{"formula": "MFM capacitor at V = 0 (film: Pca21 Hf0.5Zr0.5O2 (001), both electrodes: W (110))", "case": "8 cation planes thick, ordered alloy, bcc W strained to fit the film, abrupt single-domain model, polarization counted from cubic fluorite, with Nb in place of all the outermost cations and 1/2 O added for each outermost cation at its top interface, polarized away from the top interface, at the interface that the polarization points away from", "xc": "r2SCAN+rVV10", "remark": "not checked against measurements", "interfacial separation (outermost film cations to first electrode plane) [angstrom]": 2.78, "electrode rumpling (first atomic layer) [angstrom]": 0.32, "σ_Bader (electrode half next to the interface) [e/nm²]": 6.02, "Bader atomic charge averaged over the film's outermost O atoms [e]": -1.17, "maximum height of the film's O atoms above its outermost cation plane [angstrom]": 1.48}
{"formula": "shorted MIM capacitor with a wurtzite AlN(0001) dielectric and Pt(111) electrodes", "case": "10 cation planes thick, fcc Pt strained to fit the film, abrupt single-domain model, at the interface that the polarization points away from", "xc": "r2SCAN+rVV10", "remark": "not checked against measurements; an electrode reconstructed", "interfacial separation (outermost film cations to first electrode plane) [angstrom]": 2.64, "electrode rumpling (first atomic layer) [angstrom]": 0.35, "σ_Bader (electrode half next to the interface) [e/nm²]": 1.25, "Bader atomic charge averaged over the film's outermost N atoms [e]": -1.94, "maximum height of the film's N atoms above its outermost cation plane [angstrom]": 0.53}
{"formula": "(001)-oriented polar orthorhombic Hf0.5Zr0.5O2 film (space group Pca2_1) between two short-circuited NbN(110) electrodes", "case": "8 cation planes thick, ordered alloy, rock-salt NbN strained to fit the film, abrupt single-domain model, polarization counted from cubic fluorite, at the interface that the polarization points toward", "xc": "r2SCAN+rVV10", "remark": "not checked against measurements; the film reconstructed here", "interfacial separation (outermost film cations to first electrode plane) [angstrom]": 2.18, "electrode rumpling (first atomic layer) [angstrom]": 0.53, "σ_Bader (electrode half next to the interface) [e/nm²]": 0.30, "Bader atomic charge averaged over the film's outermost O atoms [e]": -1.34, "maximum height of the film's O atoms above its outermost cation plane [angstrom]": 0.96}
{"formula": "short-circuited thin-film capacitor of (001)-oriented P4mm PbZr0.5Ti0.5O3 contacted by the VO2 planes of two SrVO3(001) electrodes", "case": "17 cation planes thick, ending in PbO, ordered alloy, cubic perovskite SrVO3 strained to fit the film, abrupt single-domain model, at the interface that the polarization points away from", "xc": "r2SCAN+rVV10", "remark": "not checked against measurements", "interfacial separation (outermost film cations to first electrode plane) [angstrom]": 2.16, "electrode rumpling (first atomic layer) [angstrom]": 0.14, "σ_Bader (electrode half next to the interface) [e/nm²]": 0.34, "Bader atomic charge averaged over the film's outermost O atoms [e]": -1.10, "maximum height of the film's O atoms above its outermost cation plane [angstrom]": 0.36}
{"formula": "MFM capacitor at V = 0 (film: Pca21 Hf0.5Zr0.5O2 (111), both electrodes: Ru (0001))", "case": "6 cation planes thick, ordered alloy, hcp Ru strained to fit the film, abrupt single-domain model, polarization counted from cubic fluorite, with Si in place of all the outermost cations at its top interface, polarized toward the top interface, at the interface that the polarization points toward", "xc": "r2SCAN+rVV10", "remark": "not checked against measurements; the film became distorted at an interface; the film reconstructed here", "interfacial separation (outermost film cations to first electrode plane) [angstrom]": 2.76, "electrode rumpling (first atomic layer) [angstrom]": 0.10, "σ_Bader (electrode half next to the interface) [e/nm²]": 1.28, "Bader atomic charge averaged over the film's outermost O atoms [e]": -1.54, "maximum height of the film's O atoms above its outermost cation plane [angstrom]": 1.15}
{"formula": "a shorted capacitor of monoclinic (P21/c) ZrO2 (001) between Ti-ended TiN(111) electrodes", "case": "8 cation planes thick, clamped to the polar phase's lattice, twofold axis a along the polar phase's long axis, rock-salt TiN strained to fit the film, abrupt single-domain model, at the narrower of its two interfaces", "xc": "r2SCAN+rVV10", "remark": "not checked against measurements; the film reconstructed here", "interfacial separation (outermost film cations to first electrode plane) [angstrom]": 2.67, "electrode rumpling (first atomic layer) [angstrom]": 0.16, "σ_Bader (electrode half next to the interface) [e/nm²]": 5.93, "Bader atomic charge averaged over the film's outermost O atoms [e]": -1.42, "maximum height of the film's O atoms above its outermost cation plane [angstrom]": 1.49}
{"formula": "short-circuited HfN(111)/wz-GaN(0001)/HfN(111) heterostructure with each electrode terminated by its N plane", "case": "8 cation planes thick, rock-salt HfN strained to fit the film, abrupt single-domain model, at the interface that the polarization points away from", "xc": "r2SCAN+rVV10", "remark": "not checked against measurements; an electrode reconstructed", "interfacial separation (outermost film cations to first electrode plane) [angstrom]": 3.39, "electrode rumpling (first atomic layer) [angstrom]": 0.00, "σ_Bader (electrode half next to the interface) [e/nm²]": 4.92, "Bader atomic charge averaged over the film's outermost N atoms [e]": -1.66, "maximum height of the film's N atoms above its outermost cation plane [angstrom]": 0.66}
{"formula": "a shorted capacitor of wurtzite AlN (0001) between RuO2-ended SrRuO3(001) electrodes", "case": "8 cation planes thick, cubic perovskite SrRuO3 strained to fit the film, single domain, at the interface that the polarization points toward", "xc": "r2SCAN+rVV10", "remark": "not checked against measurements; an electrode reconstructed; an interface reacted", "interfacial separation (outermost film cations to first electrode plane) [angstrom]": 1.95, "electrode rumpling (first atomic layer) [angstrom]": 1.38, "σ_Bader (electrode half next to the interface) [e/nm²]": -7.16, "Bader atomic charge averaged over the film's outermost N atoms [e]": -2.35, "maximum height of the film's N atoms above its outermost cation plane [angstrom]": -0.47}
{"formula": "a shorted capacitor of polar (Pca21) Hf0.5Zr0.5O2 (001) between Ti-ended TiN(111) electrodes", "case": "8 cation planes thick, ordered alloy, rock-salt TiN strained to fit the film, abrupt single-domain model, polarization counted from cubic fluorite, with 1 O added for each outermost cation at its top interface, polarized away from the top interface, at the interface that the polarization points away from", "xc": "r2SCAN+rVV10", "remark": "not checked against measurements; the film became distorted at an interface", "interfacial separation (outermost film cations to first electrode plane) [angstrom]": 2.90, "electrode rumpling (first atomic layer) [angstrom]": 0.18, "σ_Bader (electrode half next to the interface) [e/nm²]": 11.48, "Bader atomic charge averaged over the film's outermost O atoms [e]": -1.31, "maximum height of the film's O atoms above its outermost cation plane [angstrom]": 1.83}
{"formula": "short-circuited thin-film capacitor of (001)-oriented P4mm PbZr0.5Ti0.5O3 contacted by the NiO2 planes of two LaNiO3(001) electrodes", "case": "17 cation planes thick, ending in PbO, ordered alloy, cubic perovskite LaNiO3 strained to fit the film, abrupt single-domain model, at the interface that the polarization points away from", "xc": "r2SCAN+rVV10", "remark": "not checked against measurements; the electrode is strained by up to 5.1%", "interfacial separation (outermost film cations to first electrode plane) [angstrom]": 2.24, "electrode rumpling (first atomic layer) [angstrom]": 0.21, "σ_Bader (electrode half next to the interface) [e/nm²]": -0.68, "Bader atomic charge averaged over the film's outermost O atoms [e]": -1.03, "maximum height of the film's O atoms above its outermost cation plane [angstrom]": 0.35}
{"formula": "shorted MIM capacitor with a wurtzite Al0.67Sc0.33N(0001) dielectric and Pt(111) electrodes", "case": "8 cation planes thick, ordered alloy with zigzag chains of the rarer cation, fcc Pt strained to fit the film, abrupt single-domain model, with 1/3 N added for each outermost cation at its top interface, polarized away from the top interface, at the interface that the polarization points away from", "xc": "r2SCAN+rVV10", "remark": "not checked against measurements", "interfacial separation (outermost film cations to first electrode plane) [angstrom]": 2.92, "electrode rumpling (first atomic layer) [angstrom]": 0.19, "σ_Bader (electrode half next to the interface) [e/nm²]": 1.32, "Bader atomic charge averaged over the film's outermost N atoms [e]": -1.42, "maximum height of the film's N atoms above its outermost cation plane [angstrom]": 1.89}
{"formula": "short-circuited thin-film capacitor of (001)-oriented P4mm KNbO3 contacted by the SrO planes of two SrMoO3(001) electrodes", "case": "17 cation planes thick, ending in NbO2, cubic perovskite SrMoO3 strained to fit the film, abrupt single-domain model, at the interface that the polarization points toward", "xc": "r2SCAN+rVV10", "remark": "not checked against measurements", "interfacial separation (outermost film cations to first electrode plane) [angstrom]": 2.06, "electrode rumpling (first atomic layer) [angstrom]": 0.03, "σ_Bader (electrode half next to the interface) [e/nm²]": 1.28, "Bader atomic charge averaged over the film's outermost O atoms [e]": -1.30, "maximum height of the film's O atoms above its outermost cation plane [angstrom]": 0.19}
{"formula": "a shorted capacitor of tetragonal (P42/nmc) Hf0.5Zr0.5O2 (100) between Si-ended CoSi2(001) electrodes", "case": "8 cation planes thick, ordered alloy, clamped to the polar phase's lattice, pseudocubic indices, fourfold axis in the plane along the polar phase's long axis, fluorite-type CoSi2 strained to fit the film, abrupt single-domain model, at the wider of its two interfaces", "xc": "r2SCAN+rVV10", "remark": "not checked against measurements; the electrode is strained by up to 5.1%; the film didn't stay uniform, so its phase and any polarization are only the starting ones; the film reconstructed here", "interfacial separation (outermost film cations to first electrode plane) [angstrom]": 2.47, "electrode rumpling (first atomic layer) [angstrom]": 0.11, "σ_Bader (electrode half next to the interface) [e/nm²]": 2.74, "Bader atomic charge averaged over the film's outermost O atoms [e]": -1.49, "maximum height of the film's O atoms above its outermost cation plane [angstrom]": 0.85}
{"formula": "a shorted capacitor of tetragonal (P4mm) BaTiO3 (001) between Ir-ended IrAl(001) electrodes", "case": "17 cation planes thick, ending in TiO2, CsCl-type IrAl strained to fit the film, abrupt single-domain model, at the interface that the polarization points away from", "xc": "r2SCAN+rVV10", "remark": "not checked against measurements; the electrode is strained by up to 6.2%", "interfacial separation (outermost film cations to first electrode plane) [angstrom]": 2.12, "electrode rumpling (first atomic layer) [angstrom]": 0.00, "σ_Bader (electrode half next to the interface) [e/nm²]": 0.82, "Bader atomic charge averaged over the film's outermost O atoms [e]": -1.17, "maximum height of the film's O atoms above its outermost cation plane [angstrom]": 0.04}
{"formula": "MFM capacitor at V = 0 (film: Pca21 Hf0.5Zr0.5O2 (001), both electrodes: Re (0001))", "case": "8 cation planes thick, ordered alloy, hcp Re strained to fit the film, abrupt single-domain model, polarization counted from cubic fluorite, at the interface that the polarization points toward", "xc": "r2SCAN+rVV10", "remark": "not checked against measurements; the electrode is strained by up to 5.5%", "interfacial separation (outermost film cations to first electrode plane) [angstrom]": 2.57, "electrode rumpling (first atomic layer) [angstrom]": 0.08, "σ_Bader (electrode half next to the interface) [e/nm²]": -1.10, "Bader atomic charge averaged over the film's outermost O atoms [e]": -1.24, "maximum height of the film's O atoms above its outermost cation plane [angstrom]": 0.40}
{"formula": "PbTiO3(001) thin-film capacitor (polar tetragonal P4mm phase) with TiN(001) electrodes at zero bias (short circuit)", "case": "16 cation planes thick, ending in TiO2 below and PbO above, rock-salt TiN strained to fit the film, abrupt single-domain model, polarized away from the top interface, at the interface that the polarization points toward", "xc": "r2SCAN+rVV10", "remark": "not checked against measurements; the electrode is strained by up to 8.1%", "interfacial separation (outermost film cations to first electrode plane) [angstrom]": 2.06, "electrode rumpling (first atomic layer) [angstrom]": 0.27, "σ_Bader (electrode half next to the interface) [e/nm²]": 2.43, "Bader atomic charge averaged over the film's outermost O atoms [e]": -1.30, "maximum height of the film's O atoms above its outermost cation plane [angstrom]": -0.08}
{"formula": "a shorted capacitor of polar (Pca21) HfO2 (111) between N-ended WN(0001) electrodes", "case": "6 cation planes thick, NiAs-type WN strained to fit the film, abrupt single-domain model, polarization counted from cubic fluorite, at the interface that the polarization points away from", "xc": "r2SCAN+rVV10", "remark": "not checked against measurements; the electrode is strained by up to 5.0%; an electrode reconstructed", "interfacial separation (outermost film cations to first electrode plane) [angstrom]": 3.57, "electrode rumpling (first atomic layer) [angstrom]": 0.11, "σ_Bader (electrode half next to the interface) [e/nm²]": 0.96, "Bader atomic charge averaged over the film's outermost O atoms [e]": -1.27, "maximum height of the film's O atoms above its outermost cation plane [angstrom]": 1.16}
{"formula": "a shorted capacitor of wurtzite AlN (0001) between Ni-ended NiAl(001) electrodes", "case": "8 cation planes thick, CsCl-type NiAl strained to fit the film, abrupt single-domain model, at the interface that the polarization points toward", "xc": "r2SCAN+rVV10", "remark": "not checked against measurements; the electrode is strained by up to 6.0%", "interfacial separation (outermost film cations to first electrode plane) [angstrom]": 2.03, "electrode rumpling (first atomic layer) [angstrom]": 0.20, "σ_Bader (electrode half next to the interface) [e/nm²]": -5.17, "Bader atomic charge averaged over the film's outermost N atoms [e]": -2.36, "maximum height of the film's N atoms above its outermost cation plane [angstrom]": -0.58}
{"formula": "short-circuited HfN(111)/wz-Al0.67Sc0.33N(0001)/HfN(111) heterostructure with each electrode terminated by its Hf plane", "case": "single-domain film 8 cation planes thick, atomically sharp contacts, less abundant cation ordered in zigzag chains, rock-salt HfN strained to match the film, interface at the tail of the polarization vector", "xc": "r2SCAN+rVV10", "remark": "not checked against measurements", "interfacial separation (outermost film cations to first electrode plane) [angstrom]": 2.61, "electrode rumpling (first atomic layer) [angstrom]": 0.06, "σ_Bader (electrode half next to the interface) [e/nm²]": 4.17, "Bader atomic charge averaged over the film's outermost N atoms [e]": -2.14, "maximum height of the film's N atoms above its outermost cation plane [angstrom]": 0.55}
{"formula": "shorted BaTiO3-based FeCAP (P4mm phase, (001) orientation) with Ag(001) electrodes", "case": "17 cation planes thick, ending in BaO, fcc Ag strained to fit the film, abrupt single-domain model, at the interface that the polarization points away from", "xc": "r2SCAN+rVV10", "remark": "not checked against measurements", "interfacial separation (outermost film cations to first electrode plane) [angstrom]": 2.81, "electrode rumpling (first atomic layer) [angstrom]": 0.58, "σ_Bader (electrode half next to the interface) [e/nm²]": 0.37, "Bader atomic charge averaged over the film's outermost O atoms [e]": -1.30, "maximum height of the film's O atoms above its outermost cation plane [angstrom]": 0.17}
{"formula": "orthorhombic (Pca2_1) ZrO2(001) ferroelectric capacitor with Ta-terminated TaN(111) electrodes at zero bias", "case": "8 cation planes thick, rock-salt TaN strained to fit the film, abrupt single-domain model, polarization counted from cubic fluorite, at the interface that the polarization points toward", "xc": "r2SCAN+rVV10", "remark": "not checked against measurements; an electrode reconstructed", "interfacial separation (outermost film cations to first electrode plane) [angstrom]": 2.54, "electrode rumpling (first atomic layer) [angstrom]": 0.41, "σ_Bader (electrode half next to the interface) [e/nm²]": 1.63, "Bader atomic charge averaged over the film's outermost O atoms [e]": -1.33, "maximum height of the film's O atoms above its outermost cation plane [angstrom]": 1.16}
{"formula": "a shorted capacitor of tetragonal (P4mm) BaTiO3 (001) between SrO-ended SrVO3(001) electrodes", "case": "17 cation planes thick, ending in TiO2, cubic perovskite SrVO3 strained to fit the film, abrupt single-domain model, at the interface that the polarization points away from", "xc": "r2SCAN+rVV10", "remark": "not checked against measurements", "interfacial separation (outermost film cations to first electrode plane) [angstrom]": 1.99, "electrode rumpling (first atomic layer) [angstrom]": 0.08, "σ_Bader (electrode half next to the interface) [e/nm²]": 1.66, "Bader atomic charge averaged over the film's outermost O atoms [e]": -1.31, "maximum height of the film's O atoms above its outermost cation plane [angstrom]": 0.13}
{"formula": "a shorted capacitor of wurtzite AlN (0001) between W(111) electrodes", "case": "8 cation planes thick, bcc W strained to fit the film, abrupt single-domain model, at the interface that the polarization points away from", "xc": "r2SCAN+rVV10", "remark": "not checked against measurements", "interfacial separation (outermost film cations to first electrode plane) [angstrom]": 2.36, "electrode rumpling (first atomic layer) [angstrom]": 0.22, "σ_Bader (electrode half next to the interface) [e/nm²]": 3.85, "Bader atomic charge averaged over the film's outermost N atoms [e]": -2.16, "maximum height of the film's N atoms above its outermost cation plane [angstrom]": 0.69}
{"formula": "shorted MIM capacitor with a wurtzite AlN(0001) dielectric and Cu(111) electrodes", "case": "8 cation planes thick, fcc Cu strained to fit the film, abrupt single-domain model, at the interface that the polarization points away from", "xc": "r2SCAN+rVV10", "remark": "not checked against measurements", "interfacial separation (outermost film cations to first electrode plane) [angstrom]": 2.47, "electrode rumpling (first atomic layer) [angstrom]": 0.20, "σ_Bader (electrode half next to the interface) [e/nm²]": 3.43, "Bader atomic charge averaged over the film's outermost N atoms [e]": -2.13, "maximum height of the film's N atoms above its outermost cation plane [angstrom]": 0.63}